DFT results

Formula  Symmetry  Method  Result
CuAu-ordered GaInSb₂  -  PET-OMat-S (machine-learned potential)  C44 28.20 GPa; Poisson's ratio (Hill) 0.270; estimated Vickers hardness (empirical correlation) 3.177 GPa; vL (polycrystal) 3.534 km s⁻¹; transverse elastic wave velocity in the polycrystal 1.983 km s⁻¹; Debye temperature from elastic constants 204.4 K
Cd2AsCl  R3m  PBE+D3(BJ)  C44 5.00 GPa; Poisson's ratio (Hill) 0.397; vL (polycrystal) 2.879 km s⁻¹; transverse elastic wave velocity in the polycrystal 1.191 km s⁻¹; Debye temperature from elastic constants 130.3 K
NbTaCN  P4/mmm  PET-OMat-S (machine-learned potential)  C44 95.16 GPa; Poisson's ratio (Hill) 0.309; vL (polycrystal) 6.566 km s⁻¹; transverse elastic wave velocity in the polycrystal 3.451 km s⁻¹; Debye temperature from elastic constants 514.6 K
TaSiC₂  P4̄m2  MACE-MPA-0 (machine-learned potential)  C44 23.43 GPa; Poisson's ratio (Hill) 0.380; vL (polycrystal) 5.095 km s⁻¹; transverse elastic wave velocity in the polycrystal 2.244 km s⁻¹; Debye temperature from elastic constants 328.4 K